formula & symmetry & functional & remark & r2SCAN+U BTE mean phonon thermal conductivity at 300 K neglecting phonon-isotope scattering [W/m-K] \\
\hline
Ni34Re3O40 & I4/mmm & r2SCAN+U & without scattering by spins & 12.94 \\